MACE-MPA-0 (machine-learned potential) gives a (110) slab of Sc4TiO4Se4 (C2/m) (10.1 Å film) an E_surf of 0.63 J/m^2.
DFT-r2SCAN predicts that PdRh3Ni (Cm) has a volume per atom of 13.4 Å³/atom.
MS0 predicts that a neutral interstitial carbon atom (C_i) in BaMgAu (P-6m2) (24-atom cell, from the pure elements) (remark: doubtful: it includes the strain energy of another functional's geometry) has a formation energy of 1.99 eV.
DFT-r2SCAN gives Mg3TlInGa3 (C2) (remark: doubtful: it includes the strain energy of another functional's geometry) an energy of mixing ΔE_mix (reference states: Mg3In2Ga3 and Mg3Tl2Ga3, both in space group Immm) of 4.712 meV atom⁻¹.
DFT-r2SCAN predicts that a (100) slab of AuAl (Pnma) (9.3 Å film) (remark: doubtful) has a D(E) averaged from about 0.2 eV below to about 0.2 eV above E_F of 0.399 states/eV per atom.
DFT-HSE06 predicts that a (110)-oriented film of Zr2TiCu (about 11 Å thick, with Ag for the outermost Cu) has a D(E) averaged from about 0.2 eV below to about 0.2 eV above E_F of 0.739 states/eV per atom.
rVV10 predicts that Si substituting for Ge in PdGeS3 (C2/m) (1 in 6) has a substitutional energy of -0.88 eV.
r²SCAN+D3(BJ) predicts that a 2D slab of VOF3 (vanadium oxytrifluoride) (Cmc2_1) (2 layers) has a calculated band gap of 3.51 eV.
PBEsol+DMFT predicts that MnPd2Ga (I4/mmm) has a long-time d-shell moment in the paramagnet (maximum over sites) of 3.870 μB and a max. instantaneous d moment of 3.965 μB.
DFT-r2SCAN gives the (110) surface of Ti2TaSb (P4/mmm) (7.3 Å film) a vacuum work function of 4.27 eV.
DFT-r2SCAN gives a (110) slab of SrSc4Zn5 (P4/mmm) (7.2 Å film) an average nearest-neighbor distance of 2.870 Å, a vertical distance between the film's topmost and bottommost nuclei of 6.286 Å and a smallest interatomic separation of 2.776 Å.
DFT-r2SCAN predicts that TlHF2 (C2/m) has a calculated band gap of 4.02 eV.
DFT-PBEsol predicts that a (001) slab of Cs2PuO2Cl4 (cesium plutonyl chloride) (C2/m) (17.7 Å film) has a calculated band gap of 0.19 eV.
DFT-PBEsol predicts that the (010) surface of FePdSb4 (P21/c) (12.7 Å film) (remark: doubtful: the cells may differ in a second way, such as a distortion that only some of them made, so their differences needn't come from the stated change) has a vacuum work function of 4.29 eV.
r²SCAN+rVV10 predicts that a neutral P vacancy (site 4 of 5) in B6P5As (Cm) (24-atom cell) has a total spin magnetic moment of the cell of 1 μB and a largest local spin magnetic moment μ_spin of 0.340 μB.
BLYP predicts that CsK3Sc4Te8 (Imm2) has a calculated band gap of 0.92 eV.
DFT-r2SCAN predicts that Ta substituting for W in WMn2Si (Fm-3m) (1 in 8) has a substitutional energy of -0.51 eV.
DFT-HSE06 predicts that cadmium on the palladium site (Cd_Pd) in Y2Pd2In (P4/mbm) (1 in 12) has a substitutional energy of 1.64 eV.
DFT-HSE06 gives a (101) slab of TaV5W4 (P4/mmm) (9.0 Å film) a calculated band gap of 0.00 eV.
AM05 gives a (100) slab of Ba4Sr4Ca5 (I4/m) (7.4 Å film) a calculated band gap of 0.00 eV.
BEEF-vdW predicts that zirconium on the calcium site (Zr_Ca) (20-fold site) in Ca3Pd2Au7 (C2/m) (1 in 9) has a D(E) averaged from about 0.4 eV below to about 0.4 eV above E_F of 0.473 states/eV per atom.
DFT (LDA) predicts that Zr4CuSe4S4 (I-4m2) has a D(E) averaged from about 0.4 eV below to about 0.4 eV above E_F of 0.319 states/eV per atom.
DFT-PBEsol gives the (100) surface of Rh2Pt (Pnma) (8.1 Å film) an E_surf of 2.71 J/m^2.
DFT (LDA) gives the (100) surface of SrMnNiAs2 (I-4m2) (8.0 Å film) a net magnetic moment μ of 0.39 μ_B/atom.
DFT-PBEsol predicts that the (001) surface of TiTaO4 (P21/c) (10.1 Å film) (remark: doubtful) has an E_surf of 1.29 J/m^2.
DFT-PBEsol predicts that Ru5Ir4 (I4/mmm) has an elastic stiffness constant C33 of 611.0 GPa, an elastic stiffness constant C44 of 297.1 GPa, a VRH Poisson's ratio of 0.227, a v_L (polycrystal) of 6.340 km/s, a transverse sound velocity v_t of the polycrystalline aggregate of 3.770 km/s and a Debye temperature from elastic constants of 520.0 K.
DFT-PBEsol predicts that antimony on the calcium site (Sb_Ca) in brownmillerite-type dicalcium aluminate (1 in 8) has a calculated widest band gap in the vicinity of the Fermi level of 2.107 eV and a calculated occupied-unoccupied gap of 0.662 eV.
BEEF-vdW gives a neutral native aluminum interstitial (Al_i) in Y8GaAl2 (P-1) (33-atom cell, from the pure elements) (remark: doubtful: it includes the strain energy of another functional's geometry) a formation energy of -0.06 eV.
BEEF-vdW gives MoWRh4 (P-1) (remark: doubtful: it includes the strain energy of another functional's geometry) an energy of mixing ΔE_mix (reference states: MoRh2 and WRh2, both in space group Cmcm) of -0.179 meV atom⁻¹.
MACE-MPA-0 (machine-learned potential) predicts that MgBeGe2P4 (C2) has a volume per atom of 20.0 Å³/atom.
DFT-PBEsol gives the (010) surface of SrPt2SnAs (P21/m) (6.7 Å film) a vacuum work function of 3.92 eV.
PET-OMat-S+D3(BJ) (machine-learned potential) gives phosphorus on the nitrogen site (P_N) (next to 4 Al) in WMoAl2N4 (P3m1) (1 in 16) a substitutional energy of 5.11 eV.